{"compound": "Rh2InP", "space_group": "Pmmn, orthorhombic", "method": "HISS", "density of states within about 0.2 eV of the Fermi energy [states/eV per atom]": 0.223}
{"compound": "Mo3Zn2N", "space_group": "P4_132, cubic", "system": "oxygen on the nitrogen site (O_N), 1 in 4", "method": "LDA", "remark": "doubtful: it includes the strain energy of another functional's geometry", "substitutional energy [eV]": -0.12}
{"compound": "CsRb2BiF6", "space_group": "R3, rhombohedral", "method": "B3LYP", "calculated widest DOS gap near the Fermi level EF [eV]": 6.674, "calculated gap between the highest occupied and lowest unoccupied levels [eV]": 6.674}
{"compound": "W3Rh5", "space_group": "Amm2, orthorhombic", "system": "neutral vacant tungsten site (Va_W) (site 2 of 3), 32-atom cell, W-rich", "method": "PET-OMat-S (machine-learned potential)", "ΔEf [eV]": 2.07}
{"compound": "ordered In0.75Ga0.25Se0.75S0.25", "system": "cadmium on the gallium site (Cd_Ga) (next to 1 In, 1 S and 2 Se) in a sheet, 1 in 4", "method": "r²SCAN", "E_vac − E_CBM [eV]": 5.68}
{"compound": "La2Ir2ZnPd", "space_group": "C2/m, monoclinic", "method": "LDA", "remark": "doubtful: it includes the strain energy of another functional's geometry", "enthalpy of mixing ΔH_mix from the Imma end members LaIrPd and LaIrZn [meV/atom]": -60.55}
{"compound": "SrTiIr", "space_group": "P4/nmm, tetragonal", "method": "PBEsol", "atomic volume [Å^3/atom]": 24.2}
{"compound": "rock-salt InP", "space_group": "Fm-3m", "system": "Ag substituting for In, 12.5% Ag", "method": "HSE03", "density of states within about 0.4 eV of the Fermi energy [states/eV per atom]": 0.400}
{"compound": "Ba2Cu2HfS5", "space_group": "C2/m, monoclinic", "system": "(010) facet, 3.9 Å film", "method": "HISS", "calculated minimum vertical band gap [eV]": 3.276}
{"compound": "Rb2AgBiCl6", "space_group": "I4/m, tetragonal", "system": "oxygen on the chlorine site (O_Cl) (4-fold site), 1 in 18", "method": "HSE06", "calculated gap between the highest occupied and lowest unoccupied levels [eV]": 0.000}
{"compound": "AgInBi", "space_group": "F-43m, cubic", "system": "(110) facet, 4.8 Å film", "method": "PBEsol", "remark": "doubtful", "workfunction [eV]": 4.19}
{"compound": "MnAl", "space_group": "Pm-3m, cubic", "system": "germanium on the aluminum site (Ge_Al), 1 in 16", "method": "PBEsol", "density of states within about 0.4 eV of the Fermi energy [states/eV per atom]": 0.974, "spin polarization near the Fermi level [%]": -76.49, "M_tot per cell [μB]": 28.1, "maximum spin magnetic moment on a single atom [μB]": 1.778}
{"compound": "Rb2ThSnS4", "space_group": "P2/m", "system": "Na substituting for Rb (site 2 of 2), 1 in 8", "method": "DD-PBE0", "calculated widest DOS gap near the Fermi level EF [eV]": 2.313, "calculated gap between the highest occupied and lowest unoccupied levels [eV]": 2.313}
{"compound": "Y3Au2Al3", "space_group": "P31m, trigonal", "system": "cadmium on the gold site (Cd_Au), 1 in 6", "method": "LDA", "remark": "doubtful: it includes the strain energy of another functional's geometry", "substitutional energy [eV]": 1.45}
{"compound": "RhPt3", "space_group": "R-3m, rhombohedral", "method": "r2SCAN+SOC", "remark": "doubtful: it includes the strain energy of another functional's geometry", "E_f [eV/atom]": 0.00}
{"compound": "PbClBr", "space_group": "Pnma, orthorhombic", "system": "(110) facet, 7.8 Å film", "method": "r²SCAN", "surface formation energy [J m⁻²]": 0.19}
{"compound": "Rb2ReBr6", "space_group": "Fm-3m, cubic", "system": "(110) facet, 11.1 Å film", "method": "HISS", "remark": "not the ground state", "calculated VBM–CBM gap [eV]": 3.48}
{"compound": "Y3AgAl3Ge2", "space_group": "P-62m, hexagonal", "method": "OFR2", "remark": "doubtful: it includes the strain energy of another functional's geometry", "E_f [eV/atom]": -0.67}
{"compound": "Pt2AuCu", "space_group": "P6_3/mmc, hexagonal", "system": "(11-20) facet, 4.1 Å film", "method": "PBEsol", "remark": "doubtful", "density of states within about 0.2 eV of the Fermi energy [states/eV per atom]": 1.218}
{"compound": "CaAg2Se2", "space_group": "P-3m1, trigonal", "system": "cadmium on the silver site (Cd_Ag), 1 in 12", "method": "HSE06", "calculated widest DOS gap near the Fermi level EF [eV]": 1.241, "calculated gap between the highest occupied and lowest unoccupied levels [eV]": 0.000}
{"compound": "TiTaCo2Al4", "space_group": "Pmm2, orthorhombic", "system": "neutral vacant titanium site (Va_Ti), 32-atom cell", "method": "r²SCAN", "density of states within about 0.4 eV of the Fermi energy [states/eV per atom]": 0.555}
{"compound": "Pd2AgSn", "space_group": "Fm-3m, cubic", "system": "(110) facet, 4.5 Å film", "method": "HSE06", "workfunction [eV]": 4.46}
{"compound": "NbVO5", "space_group": "Pnma, orthorhombic", "system": "iridium on the niobium site (Ir_Nb), 1 in 4", "method": "optB88-vdW", "remark": "doubtful: the moment doesn't fit the electron count, so bands are partly filled on this k-mesh", "M_tot per cell [μB]": 1.5, "maximum spin magnetic moment on a single atom [μB]": 0.669}
{"compound": "ordered ScTa0.5Nb0.5O4", "space_group": "C2, monoclinic", "system": "neutral vacant scandium site (Va_Sc) (site 1 of 2), 24-atom cell", "method": "r2SCAN+D3(BJ)-ATM", "M_tot per cell [μB]": 3, "maximum spin magnetic moment on a single atom [μB]": 0.639}